## ScSe (No. 194), neutral v_Se, supercell of 36 atoms, under scandium-rich conditions
SevenNet-l3i5 (machine-learned potential) results
formation energy: 1.2 eV